Calculated properties

compound; system; theory; remark; binding energy of the Mo 3d5/2 photoemission line (zero at the Fermi level, calibrated using one measured line) [eV]; Mo 3d5/2 chemical shift referenced to the substrate's own Mo 3d5/2 line [eV]; initial-state component of the Mo 3d5/2 binding energy shift with respect to the substrate line [eV]; final-state (screening) contribution to the Mo 3d5/2 binding energy shift from the substrate line [eV]
clean Mo(110) surface; "surface Mo atom (bonded to 10 Mo, and to C of the adsorbate; 0.1 Å above the adsorbate-free surface's top heavy atom) beside intact adsorbed CF2, coverage 0.89 per nm²"; r2SCAN ΔSCF on r2SCAN+rVV10 geometries; "its lab check passed, but had no case like this; at best metastable, as a reacted form is lower"; 227.67; -0.22; -0.17; -0.05